amorphous SiO2 with 4.1 OH/nm², reaction O-H* + (O)2AlCl* → (O)3Al* + HCl (later ligand exchange; following O-H* + AlCl3 → O-AlCl2* + HCl and then O-H* + O-AlCl2* → (O)2AlCl* + HCl; the grafted Al is bonded to two O and one OH of the surface), 1.45 nm² surface cell | HSE06-D3(BJ)//r2SCAN+rVV10 (remark: r2SCAN+rVV10 missed its lab check on barriers; one patch of a glass that a learned potential made) | reaction barrier 1.05 eV | barrier for the back reaction of the adsorbed products 0.01 eV | overall energy barrier including desorption (largest rise from any state to a later one) 1.47 eV
ZnInGaO4 [R3m, No. 160], substitutional titanium impurity at the gallium site, ordered cell, q = +1, no phonon-electron scattering, n_def = 1e20 cm⁻³, isotropic average | HSE06 (partly with r2SCAN force constants) + T-matrix and Boltzmann transport (remark: the same calculation in r2SCAN missed its lab check on dopants that give free carriers; the defect's scattering is probably a little low; the real, disordered material conducts heat much less well) | LTC at room temperature with the defect modelled solely by changes in interatomic force constants 24.7 W/(m K)
Si [Fd-3m, No. 227], substitutional Ti on the Si site at the 90° Shockley partial dislocation, Burgers vector 1/6⟨112⟩, line along ⟨110⟩, glide plane (111), core structure: glide set, with the double-period reconstruction, one defect per 15.4 Å of line | r2SCAN | nearest-neighbor distance of Ti at the dislocation core, charge state 0 2.41 angstrom | q_Löwdin(Ti) at the dislocation core, defect charge q = 0 0.73 e | separation between the most favourable binding site and the centre of the dislocation core in charge state 0 1.5 angstrom | Voronoi excess volume, before segregation, of its most favourable core site at charge 0 0.8 %
reaction Ru(chd)* → Ru(cyclo[CH2CHCHCHCHCH])* + H* on Ru(10-15), chd: 1,3-cyclohexadiene | RPBE//rev-vdW-DF2 (remark: this method puts whole depositions too far uphill) | reaction energy E_rxn, non-interacting separate adsorbates -0.41 eV
Si(CH3)3(OH)* dissociation into Si(CH3)2(OH)* and CH3* on Mo(110) | RPBE//rev-vdW-DF2 (remark: not checked against measurements) | reaction energy E_rxn, non-interacting separate adsorbates -0.41 eV
hydroxylated m-HfO2(-111) slab with 2.3 singly coordinated and 2.3 bridge-bonded OH groups per nm² of surface, C atom (bonded to H, 2 C and Ru; one of 9 alike) of intact adsorbed RuCp2, areal coverage of 0.76 per square nanometer | r2SCAN on r2SCAN+rVV10 geometries | net Bader charge of the carbon atom in the ground state -0.13 e | Bader atomic charge q(C) in the core-hole final state, hole charge counted -1.23 e | adsorbate's uptake of Bader electrons in response to core ionisation (overstates the charge transfer) 0.09 | CLS_max − CLS_min for C 1s over like atoms (initial state) 0.07 eV